ikunolite (Bi4S3), Te substituting for S (TeS) (6-fold site), 1 in every 12 substituted by vdW-DF2 → DOS near E_F (about ±0.4 eV) 0.205 states/eV per atom
intermetallic Sr2Zn5Sn3 in No. 99, neutral Sn on the Zn site (SnZn) (next to 2 Sn and 2 Zn), 30-atom supercell by LDA → DOS near E_F (about ±0.4 eV) 0.278 states/eV per atom
Ti3Ir2Ge3 (titanium iridium germanide) in No. 189 by HSE12s → DOS near E_F (about ±0.4 eV) 0.484 states/eV per atom
ordered NbW0.5Mo0.5 in No. 123, neutral C interstitial (C_{i}), 32-atom supercell by SOGGA → DOS near E_F (about ±0.4 eV) 0.625 states/eV per atom
intermetallic Hf2V3Mo2 in No. 12 by PBEsol → DOS near E_F (about ±0.4 eV) 1.330 states/eV per atom
Mg3Y3AgZn2 in P31m by HSE06 → DOS near E_F (about ±0.4 eV) 0.635 states/eV per atom
intermetallic MnIr3 in No. 221, neutral Mn on the Ir site (MnIr), 32-atom supercell by PBEsol (remark: doubtful) → DOS near E_F (about ±0.4 eV) 0.929 states/eV per atom, spin polarisation in the vicinity of the Fermi level 35.51 %, total spin moment m_s of the cell 14.27 μB, largest atomic spin magnetic moment 2.500 μB
intermetallic YRh2Sn in No. 194, neutral vacant Y site (VY), 32-atom supercell by HSE06 → DOS near E_F (about ±0.4 eV) 0.503 states/eV per atom
intermetallic MgIr2 in No. 194, neutral Mg on the Ir site (MgIr) (6-fold site), 36-atom supercell by HSE06 → DOS near E_F (about ±0.4 eV) 0.499 states/eV per atom
YPd8Ga4 in C2/m by vdW-DF-C09 → DOS near E_F (about ±0.4 eV) 0.410 states/eV per atom
HfZrCoSi2 (hafnium zirconium cobalt silicide) in No. 12 by PBEsol → DOS near E_F (about ±0.4 eV) 0.617 states/eV per atom
Ge2SiTi5 in No. 69, In substituting for Si (InSi), 1 in every 4 substituted by r2SCAN+SOC → DOS near E_F (about ±0.4 eV) 1.021 states/eV per atom